First-principles data

- O vacancy plus 2 extra H atoms near the interface between (001)-oriented bixbyite In2O3 and an amorphous Al2O3 overlayer, 0.0 Å deep in bixbyite-phase In2O3, relative to interface 1: TASK (remark: one site in one model; a metastable level in HSE06; the passivant doesn't stay bonded at the defect; a nearby site is lower; a lower state of another sort isn't counted; its depth differs with its charge; the same calculation in HSE06 missed its lab check) +4/+3 thermodynamic transition level with respect to the VBM of bixbyite In2O3 1.73 eV